Simulation summary

| Crystal | Symmetry | System | Theory | Remark | Result |
|---|---|---|---|---|---|
| Li3Tc4ON7 | Cmc2_1 | spin-unpolarized | r2SCANh | - | theoretical Eg 0.6 eV |
| Re4FeAlB2 | P-6m2 | - | r2SCAN meta-GGA | - | mean atomic volume 12 Å^3/atom |
| LiSi3BO8 | P-1 | - | G0W0 from r2SCAN | - | theoretical minimum direct gap minus fundamental gap from G0W0, excluding exciton binding 0.13 eV |
| Mg2Ti3VN6 | P2/c | - | r2SCAN meta-GGA | - | site magnetic moment (max.) 1.37 μ_B; magnetic polarization J 0.00 T; magnitude of the spin polarization at the Fermi level 0.00 %; min(E_non-FM) − EFM -222 meV per magnetic atom |
| Bi2CoO5 | P1 | - | r2SCAN+U+rVV10 | - | density 8.92 g/cm^3; energy above the convex hull of competing phases 21 meV/atom |
| SrHgNb2O7 | Imma | - | HSE06 hybrid DFT | - | formation energy from the elements -2.5 eV atom⁻¹ |
| CsK6NaGe4Si4 | Pbca | - | r2SCAN meta-GGA | - | mean atomic volume 33 Å^3/atom |
| Sn2PO4 | C2 | - | r2SCAN+rVV10 | the crystal is unstable | reaction energy for O2 evolution 6.13 eV per molecule |
| Cu3IrO5 | P6_3/mmc | - | r2SCAN meta-GGA | the magnetic order is undecided | site magnetic moment (max.) 0.20 μ_B; magnetic polarization J 0.13 T; magnitude of the spin polarization at the Fermi level 41 %; min(E_non-FM) − EFM 1 meV per magnetic atom |
| Y2MgTe4 | Imma | no spin | r2SCAN+rVV10 | - | formation energy from the elements -1.5 eV atom⁻¹ |
| Si3S4 | P2_12_12_1 | - | r2SCAN+rVV10 | - | net magnetization 0.0 μ_B/atom |
| ZnMnCrTe3 | I4mm | - | r2SCAN+rVV10 | - | formation energy from the elements -0.4 eV atom⁻¹ |